First-principles data

Q: What does r2SCAN+rVV10 give for HfO2, tetragonal, S.G. P42/nmc, cation sites 6.25% La and 3.12% Mo (stress-free, one quasi-random Hf29La2MoO64 cell) (remark: the tetragonal cell is distorted, and is tetragonal only on average)?
A: The mean net Bader charge of La is 2.15 e, the mean net Bader charge of Hf is 2.74 e, the mean net Bader charge of Mo is 2.84 e and the mean net Bader charge of O is -1.35 e.